According to HSE06 hybrid DFT, KNaLi2Se2 (space group P4mm) has an E_onset (α = 10 μm⁻¹) of 4.240 eV, an optical reflectivity at a wavelength of 589 nm of 12.28 %, a refractive index n (λ = 589 nm) of 2.079, an optical constant k at λ = 589 nm of 0.000, a refractive index n (λ = 193 nm) of 2.155 and an optical constant k at λ = 193 nm of 1.228. At the HSE06 hybrid DFT level, SnSc₃ (space group P6₃/mmc) (fixed Ti₃Sn cell) shows a lowest zone-center optical phonon frequency (negative if imaginary) of -68.13 cm^-1. At the vdW-DF3-opt1 level, SrGeSb₂O₈ (space group C2/m) shows a calculated band gap of 1.56 eV. At the r2SCAN meta-GGA level, TlK₄F₅ (space group I4) (remark: without LO-TO splitting) shows a top zone-centre optical mode of 230 cm^-1. According to HSE06 hybrid DFT, FeMnF₆ (space group R3̄) (remark: not the ground state) has a maximum atom-resolved spin moment of 4.379 Bohr magnetons. At the r2SCAN-L level, Ni₃CoTa₂ (space group R3̄m) shows a volume of 12.7 Å3/atom. According to HSE06 hybrid DFT, VHf₂SSe₅ (space group P3m1) (remark: doubtful: it includes the strain energy of another functional's geometry) has a ΔEf of -1.31 eV per atom. Experimentally, LiF (Fm-3m) has a band gap of 14.2 eV (bulk). According to DFT-LDA, griceite (LiF) has a calculated band gap of 9.30 eV. According to HSE06 hybrid DFT, Sc5Ga3N8 (space group P4mm) (on the lattice of Sc5Al3N8) has a calculated Eg (direct) of 1.378 eV. According to GLLB-SC, TlScGeCl₆ (space group P312) (remark: doubtful) has an electron effective mass of 4.16 m_e. At the DFT (PBEsol) level, PbGeSeTe (space group R3m) (remark: without LO-TO splitting) shows a top zone-centre optical mode of 154 cm^-1. According to r2SCAN meta-GGA, AlGa₃P₂As₂ (space group P3m1) (ε = +2.4% along [11̄00], all other strain components zero) (remark: doubtful) has a total (electronic + ionic) dielectric constant of 11.8. According to r2SCAN meta-GGA, NiAs-type TiAs (space group P63/mmc) (at 8 GPa) has a volume of 16.6 Å3/atom. According to r2SCAN meta-GGA, hexagonal MoP (biaxially strained by +2% in the (112̄0) plane, cell otherwise fixed) has a density of electronic states g(E) within roughly 0.2 eV on either side of the Fermi level of 0.394 states/eV per atom, an average vF of 6.124 10⁵ m/s, an unscreened plasma energy averaged over polarisation directions of 5.305 eV, a ρ0λ averaged over transport directions of 11.82 10⁻¹⁶ Ω m², a strain energy Es of 20.19 meV atom⁻¹ and a ⟨σ∥⟩ (tension positive) of 10.72 GPa. At the HSE06 hybrid DFT level, TaSnSe2 (space group P-6m2) shows a second-order elastic constant C13 of 21.43 GPa, a second-order elastic constant C33 of 162.3 GPa, a second-order elastic constant C44 of 8.00 GPa and a Poisson's ratio (Hill) of 0.322. According to DFT-LDA, PdBaP (space group P6₃/mmc) (fixed BaCuP cell) has a density of electronic states g(E) within roughly 0.2 eV on either side of the Fermi level of 0.602 states/eV per atom. At the PET-MAD-S 1.6 (machine-learned potential) level, CdK₂F₆ (space group Fm3̄m) shows a longitudinal sound speed in the polycrystalline material of 3.174 km/s, a transverse wave speed cT in a polycrystalline solid of 1.764 km/s and a Debye temperature from elastic constants of 233.1 K. According to PBEsol+DMFT, PbAu₂Ti₃ (space group P4/mmm) has a largest long-lived d-shell local moment in the paramagnetic state of 0.596 Bohr magnetons, a largest instantaneous d-shell magnetic moment of 1.762 Bohr magnetons and a quasiparticle mass enhancement 1/Z of 1.502. According to TASK, Li₂BeSiTe₄ (space group I4̄) has an electron effective mass of 0.69 m_e. At the HISS+SOC level, GaHg₂AgS₄ (space group I4̄2m) shows a calculated Eg (direct) of 1.717 eV, a mh* (harmonic average over directions) of 0.493 m_e, a Voigt–Reuss–Hill shear modulus of 21.75 GPa, a Hill-averaged Young's modulus of 58.98 GPa, a second-order elastic constant C11 of 87.26 GPa and a second-order elastic constant C12 of 59.56 GPa. According to evGW0@r2SCAN, AlB₂N₃ (space group P3m1) (ε_biax = -1% in the (112̄0) plane) has a calculated band gap of 4.81 eV. At the PET-OMAD-S (machine-learned potential) level, Zn₄PdPt₂ (space group I4/mmm) (remark: doubtful: the cell is unstable against strain in DFT) shows a second-order elastic constant C11 of 135.8 GPa, a second-order elastic constant C12 of 165.1 GPa, a second-order elastic constant C13 of 127.0 GPa, a second-order elastic constant C33 of 214.7 GPa and a second-order elastic constant C44 of 75.53 GPa. According to SCAN+rVV10, SnAs (space group C2/m) has a ΔEf of -0.03 eV per atom. According to r2SCAN meta-GGA, In₂Rh₄NbTa₃ (space group Amm2) has a volume of 16.9 Å3/atom.